Computed values

potassium manganese chloride (KMnCl3) (No. 11) by PBEsol (remark: not the ground state) -> net magnetization 1.00 μ_B/atom
ZrCrCN (No. 160), (11-20) surface plane, 7.9 Å thick layer by HSE12s (remark: not the ground state) -> net magnetization 0.55 μ_B/atom